Simulation summary

the gas-phase dissociation Hthd⁺ → (CH3)2CC(OH)CHC(O)C(CH3)3 + CH3⁺, parent molecule: 2,2,6,6-tetramethyl-3,5-heptanedione (enol) | ωB97M-V//ωB97X-D3(BJ) (remark: not checked against measurements) | dissociation energy at 0 K: 4.59 eV
loss of NH2 from gas-phase IrCl3(NH2)⁺ to form IrCl3⁺ | ωB97M-V//ωB97X-D3(BJ) (remark: not checked against measurements; a ground state's spin is unsure) | dissociation energy at 0 K: 3.06 eV
reaction SbH2(SH)⁺(g) → SbH(SH)(g) + H⁺(g) | ωB97M-V//ωB97X-D3(BJ) (remark: not checked against measurements) | dissociation energy at 0 K: 7.14 eV
reaction TaCl2(NH2)⁺(g) → TaCl(NH2)(g) + Cl⁺(g) | ωB97M-V//ωB97X-D3(BJ) (remark: not checked against measurements; a ground state's spin is unsure; spin-contaminated) | dissociation energy at 0 K: 10.87 eV
gas-phase dissociation NEtMe⁻ → NEt⁻ + CH3, parent molecule: ethylmethylaminyl radical | ωB97M-V//ωB97X-D3(BJ) (remark: not checked against measurements) | dissociation energy at 0 K: 3.49 eV
gas-phase dissociation In(allyl)3⁺ → In(allyl)2⁺ + allyl | ωB97M-V//ωB97X-D3(BJ) (remark: not checked against measurements) | dissociation energy at 0 K: 0.87 eV
reaction SiClBr2I⁺(g) → SiClBr2(g) + I⁺(g) | ωB97M-V//ωB97X-D3(BJ) (remark: not checked against measurements) | dissociation energy at 0 K: 3.59 eV
loss of neutral OH from CoO(OH)⁻ to form CoO⁻ in the gas phase | ωB97M-V//ωB97X-D3(BJ) (remark: not checked against measurements; a ground state's spin is unsure) | dissociation energy at 0 K: 4.77 eV